Simulation summary

r2SCAN+rVV10 gives a shorted capacitor of wurtzite AlN (0001) between SrO-ended SrRuO3(001) electrodes (8 cation planes thick, cubic perovskite SrRuO3 strained to fit the film, abrupt single-domain model) (remark: not checked against measurements) a bulk value of the average out-of-plane cation–anion polar shift of 0.59 Å. r2SCAN+rVV10 predicts that a shorted capacitor of wurtzite Al0.67Sc0.33N (0001) between Pt(001) electrodes (8 cation planes thick, ordered alloy with zigzag chains of the rarer cation, fcc Pt strained to fit the film, abrupt single-domain model) (remark: not checked against measurements) has a bulk value of the average out-of-plane cation–anion polar shift of 0.50 Å. r2SCAN+rVV10 gives the Cr(001)/P4mm-BaTiO3(001)/Cr(001) junction in short circuit (17 cation planes thick, ending in BaO, bcc Cr strained to fit the film, abrupt single-domain model, polarity named as it started) (remark: not checked against measurements) a bulk value of the average out-of-plane cation–anion polar shift of 0.14 Å. r2SCAN+rVV10 predicts that a short-circuited capacitor of tetragonal P4mm KNbO3(001) with TiN(001) electrodes (17 cation planes thick, ending in NbO2, rock-salt TiN strained to fit the film, abrupt single-domain model) (remark: not checked against measurements) has a bulk value of the average out-of-plane cation–anion polar shift of 0.14 Å.